DFT results

Compound  Symmetry  Case  Theory  Remark  Result
orthorhombic Li2AgAsSe2S2  Fmm2  -  DFT-PBEsol  -  directionally averaged hole effective mass (harmonic mean) 1.198 m_e; G_H 11.47 GPa; Hill Young's modulus E_H 31.26 GPa; maximum phonon frequency at Γ (simulation cell) 435.4 1/cm; mixing energy relative to Li2AgAsS4 and Li2AgAsSe4 in the I-42m structure 3.407 meV atom⁻¹; ν_H 0.363
monoclinic Ta4Mo3 (100)  C2/m  slab thickness = 10.1 Å  DFT-PBEsol  -  density of states N(E) averaged over approximately E_F ± 0.2 eV 0.855 states/eV per atom
CdVO3  Pnma  (100) surface, 7.1 Å film  DFT-HSE06  -  surface energy γ 0.65 J m-2
LiNbO3-type ZnSnO3  R3c  Re(Zn) defect, 1-in-8 replacement  DFT-HSE06  doubtful: it includes the strain energy of another functional's geometry  substitution energy 3.85 eV
tetragonal YCu2BiO2Se2  P4mm  Br(Se) defect (site 1 of 2), 1-in-8 replacement  DFT-HSE06  -  calculated largest gap near E_F 1.196 eV; calculated occupied-unoccupied gap 0.000 eV
tetragonal SrHfO3  I4/mcm  Ta(Sr) defect, 1-in-8 replacement  DFT (LDA)  -  net magnetic moment of the simulation cell (spin only) 3 μB; maximum local spin moment 1.693 μB
orthorhombic Ti2TaMoCo8  Pmm2  Hf(Ti) defect (next to 12 Co, 2 Ta and 2 Ti), 1-in-4 replacement  r²SCAN+rVV10  doubtful: it includes the strain energy of another functional's geometry  substitution energy -0.17 eV
Cd2Zn2S3Te  R3m  -  DFT-PBEsol  -  elastic stiffness c44 12.92 GPa; ν_H 0.359; polycrystalline longitudinal elastic wave velocity v_l 4.058 km/s; transverse acoustic velocity v_T in polycrystalline form 1.903 km/s; Debye temperature Θ_D from the average sound velocity 221.5 K